Simulation summary

When the band of the bend of OH bonded to Hf and Si (one mode per cell) at the reacting site before the step O-HfCl3* + Me2NNH2 → O-HfCl2(NHNMe2)* + HCl (earlier: HfCl4 binds at O-H and loses Cl as HCl) on OH-terminated α-cristobalite SiO<sub>2</sub>(101) with 4.9 single Si-OH groups per nm² (1.6 nm² cell) is calculated with r2SCAN+rVV10 (remark: such values missed their lab check in r2SCAN+rVV10), the harmonic frequency is 1136 cm-1 and the harmonic frequency ω of the deuterated analog (D for H) is 870 cm-1.